DFT-r2SCAN predicts that RhPtGe<sub>2</sub> (No. 11) (remark: metallic, and in good metals electrons carry most of the heat) has a Pugh's ratio B/G of 2.09, a longitudinal sound velocity v<sub>L</sub> of 4.90 km s⁻¹, a transverse sound velocity of 2.65 km s⁻¹, an average speed of sound of 2.95 km s⁻¹, a T<sub>D</sub> of 351 K and a lower limit of lattice thermal conductivity of 0.90 W/m·K. DFT-r2SCAN gives SrAg<sub>2</sub>Zn<sub>9</sub> (No. 166) (remark: metallic, and in good metals electrons carry most of the heat) a Pugh's ratio B/G of 2.15, a longitudinal sound velocity v<sub>L</sub> of 4.14 km s⁻¹, a transverse sound velocity of 2.22 km s⁻¹, an average speed of sound of 2.48 km s⁻¹, a T<sub>D</sub> of 291 K and a lower limit of lattice thermal conductivity of 0.74 W/m·K. DFT-r2SCAN predicts that YbRe<sub>3</sub>O<sub>12</sub> (No. 176) has a Pugh's ratio B/G of 3.12, a longitudinal sound velocity v<sub>L</sub> of 2.62 km s⁻¹, a transverse sound velocity of 1.24 km s⁻¹, an average speed of sound of 1.40 km s⁻¹, a T<sub>D</sub> of 164 K and a lower limit of lattice thermal conductivity of 0.44 W/m·K. r²SCAN+U gives Ba<sub>2</sub>FeInO<sub>5</sub> (No. 74) a Pugh's ratio B/G of 2.12, a longitudinal sound velocity v<sub>L</sub> of 5.37 km s⁻¹, a transverse sound velocity of 2.89 km s⁻¹, an average speed of sound of 3.22 km s⁻¹, a T<sub>D</sub> of 382 K and a lower limit of lattice thermal conductivity of 0.98 W/m·K. DFT-r2SCAN predicts that Sr<sub>3</sub>Pd<sub>4</sub>Ga<sub>2</sub> (No. 12) (remark: metallic, and in good metals electrons carry most of the heat) has a Pugh's ratio B/G of 2.69, a longitudinal sound velocity v<sub>L</sub> of 3.76 km s⁻¹, a transverse sound velocity of 1.87 km s⁻¹, an average speed of sound of 2.10 km s⁻¹, a T<sub>D</sub> of 219 K and a lower limit of lattice thermal conductivity of 0.51 W/m·K. DFT-r2SCAN gives Sr<sub>2</sub>Ca<sub>3</sub>Mg<sub>3</sub> (No. 71) (remark: metallic, and in good metals electrons carry most of the heat) a Pugh's ratio B/G of 1.80, a longitudinal sound velocity v<sub>L</sub> of 4.01 km s⁻¹, a transverse sound velocity of 2.26 km s⁻¹, an average speed of sound of 2.52 km s⁻¹, a T<sub>D</sub> of 225 K and a lower limit of lattice thermal conductivity of 0.43 W/m·K. DFT-r2SCAN gives SrPdPt (No. 74) (remark: metallic, and in good metals electrons carry most of the heat) a Pugh's ratio B/G of 2.53, a longitudinal sound velocity v<sub>L</sub> of 3.96 km s⁻¹, a transverse sound velocity of 2.02 km s⁻¹, an average speed of sound of 2.26 km s⁻¹, a T<sub>D</sub> of 248 K and a lower limit of lattice thermal conductivity of 0.60 W/m·K. DFT-r2SCAN gives YAgF<sub>4</sub> (No. 141) a Pugh's ratio B/G of 3.23, a longitudinal sound velocity v<sub>L</sub> of 4.94 km s⁻¹, a transverse sound velocity of 2.31 km s⁻¹, an average speed of sound of 2.60 km s⁻¹, a T<sub>D</sub> of 321 K and a lower limit of lattice thermal conductivity of 0.91 W/m·K. DFT-r2SCAN predicts that Sc<sub>2</sub>Pd<sub>3</sub>Zn (No. 164) (remark: metallic, and in good metals electrons carry most of the heat) has a Pugh's ratio B/G of 4.84, a longitudinal sound velocity v<sub>L</sub> of 4.53 km s⁻¹, a transverse sound velocity of 1.82 km s⁻¹, an average speed of sound of 2.06 km s⁻¹, a T<sub>D</sub> of 242 K and a lower limit of lattice thermal conductivity of 0.70 W/m·K. DFT-r2SCAN gives Ca<sub>2</sub>PdGa<sub>3</sub> (No. 8) (remark: metallic, and in good metals electrons carry most of the heat) a Pugh's ratio B/G of 1.84, a longitudinal sound velocity v<sub>L</sub> of 4.55 km s⁻¹, a transverse sound velocity of 2.55 km s⁻¹, an average speed of sound of 2.84 km s⁻¹, a T<sub>D</sub> of 308 K and a lower limit of lattice thermal conductivity of 0.71 W/m·K. DFT-r2SCAN predicts that Rb2HgF4 (I4/mmm) has a Pugh's ratio B/G of 3.23, a longitudinal sound velocity v<sub>L</sub> of 3.24 km s⁻¹, a transverse sound velocity of 1.51 km s⁻¹, an average speed of sound of 1.71 km s⁻¹, a T<sub>D</sub> of 185 K and a lower limit of lattice thermal conductivity of 0.46 W/m·K. DFT-r2SCAN predicts that Ba2In2Ge (C2/m) (remark: metallic, and in good metals electrons carry most of the heat) has a Pugh's ratio B/G of 1.62, a longitudinal sound velocity v<sub>L</sub> of 3.27 km s⁻¹, a transverse sound velocity of 1.90 km s⁻¹, an average speed of sound of 2.11 km s⁻¹, a T<sub>D</sub> of 191 K and a lower limit of lattice thermal conductivity of 0.37 W/m·K.